Computed values

Calculations on Li3Be4Si4 (space group I4/mmm) (element: Li) with PBEsol, harmonic yield a DFT-PBEsol per-axis ⟨u²⟩^(1/2) of Li at T = 298 K of 0.167 Å. Calculations on cubic LiNiAl$_{2}$ (space group Fm$\bar{3}$m, no. 225) (element: Li) with PBEsol, harmonic yield a DFT-PBEsol per-axis ⟨u²⟩^(1/2) of Li at T = 298 K of 0.099 Å.